{"formula": "non-crystalline InGaZnO₄", "case": "Zn atom (neighbours O at 2.04, 2.07, 2.08 and 2.11 Å; H at 1.71 Å; nearest metal Zn at 2.66 Å; 1.71 Å from the defect) at interstitial H (charge -1; as H on metal; nearest metals Zn at 1.7 Å, In at 1.9 Å, Zn at 2.4 Å, In at 3.1 Å and Ga at 3.5 Å)", "xc": "LAK on r²SCAN geometries", "remark": "such values missed their lab check; a learned potential made the glass; usually not the lowest form at this charge", "⁶⁷Zn quadrupolar coupling constant C_Q [MHz]": 15.6, "EFG asymmetry parameter η": 0.24}